compound & symmetry & system & functional & surface energy per unit area [J/m^2] \\
\hline
orthorhombic Ta₂O₅ (0 1 0) & Cmmm, no. 65 & 19.7 Å film & DFT (PBE) & 0.59 \\